According to r2SCAN on r2SCAN+rVV10 geometries, reacted tricarbonyl(2,3-dimethylbutadiene)ruthenium (split into C8H10O2Ru (on Mo and O) and CO (on Mo)) on Mo(110), with half a layer of O in threefold hollows (2×1) (coverage 0.89 per nm²) (remark: other products may be lower) has a Φ (with adsorbate) of 4.13 eV.
According to r2SCAN, a Ga atom (bonded to 4 O; 2.63 Å from the defect) at an O vacancy (charge +2; the missing O was bonded to 1 In, 1 Ga and 2 Zn; nearest metals In at 2.4 Å, Zn at 2.4 Å, Ga at 2.6 Å, Zn at 3.0 Å and Zn at 3.2 Å) in a-InGaZnO₄ obtained at a quenching rate of 270 K ps⁻¹ (remark: such values missed their lab check; a learned potential made the glass) has a nuclear quadrupole coupling constant C_Q of ⁷¹Ga of -20.0 MHz and a quadrupole asymmetry parameter η of 0.64.
At the r2SCAN+rVV10 level, Hf₀.₅Zr₀.₅O₂:La (Pca2₁, 6.25% cation-site substitution, 1.56% of O sites vacant for charge balance) ((001)-oriented film at -1% epitaxial strain, biaxial, one Hf₁₅Zr₁₅La₂O₆₃ special quasirandom structure, uniform switching in which polar layers become spacers and vice versa) shows a mean anion–cation relative displacement of 0.536 Å and an anion effective charge Z_eff averaged over its displacement of -2.00 e.
According to r2SCAN, interstitial O at the coincidence interface of NiAl(110) with bcc Ta(110) (0.70 nm² of interface per solute atom, supercell with 2:3 surface cells, rotation angle 0°, in-plane strains in Ta of 0.1% and 0.1%) (remark: not checked against measurements; an idealized interface, with no sites tried inside the Ta) has an interstitial segregation energy from bulk NiAl at the lowest-energy segregation site (negative if exothermic) of -3.81 eV.
At the r2SCAN+SOC level, Ti3Rh5 (Pbam) (r2SCAN structure, axes c < a < b) shows a ballistic-limit conductance per cross-sectional area, current crossing the (111) plane of 0.381 ×10¹⁵ S/m².
At the rev-vdW-DF2 level, free-standing monolayer MoSSe (Janus 2H) (remark: such values missed their lab check) shows an absolute VBM energy (vacuum level = 0) of -5.86 eV.
At the PBEsol ΔSCF on r2SCAN+rVV10 geometries level, an F atom (in C4F5; bonded to C; F-C 1.36 Å; one of 4 alike) of reacted hexafluorobutadiene (split into C5H3F5 (with CH3 from the slab, with no bond to the surface) and F (on Si)) on non-crystalline SiO₂ carrying 4.1 Si-CH₃ terminations per nm² of surface (surface concentration Γ = 0.69 nm⁻²) (remark: not checked against measurements; one small patch, and a learned potential made the glass; other products may be lower) shows a F 1s binding energy shift vs. C-bonded F in gaseous C₄F₆ (F–C bond length 1.31 Å) of -2.61 eV.
At the scalar-relativistic ωB97M-V level, a two-atom system of uncharged P and Pd in free space (lowest-energy state found, classical scattering from the repulsive branch, as a function of c.m. collision energy) (remark: not checked against measurements) shows an elastic momentum-transfer cross section Q_m at 100 eV of 3.62 Å², an elastic momentum-transfer cross section Q_m at 300 eV of 2.30 Å², an elastic momentum-transfer cross section Q_m at 1000 eV of 1.19 Å² and an elastic momentum-transfer cross section Q_m at 3000 eV of 0.575 Å².